compound	space group	case	method	calculated band gap [eV]	lab value
BaSr2CaSe4	P2/m	-3% uniaxial strain along [100]	DD-RSH-CAM	3.5	-
KNa4Br5	R-3m	on the lattice of KNa4Cl5	DD-r²SCANH+SOC	7.5	-
gallium(II) sulfide	P63/mmc	-	HSE06+D3(BJ)	0.0	GaS (β): band gap 2.5 eV (indirect)
BaYZn2Ge2	P-3m1	on the lattice of BaCaZn2Ge2	DFT (PBEsol)	0.0	-
Cs2Zn2AsSb	P-6m2	-	hybrid DFT (HSE06)	0.3	-
LaCd2HgSi	I4mm	-	DFT (r2SCAN)	0.0	-
CaMg2Al2Se6	P1	-	optPBE-vdW	1.8	-
Sr2InO4	I4/mmm	-	DFT (PBEsol)	0.0	-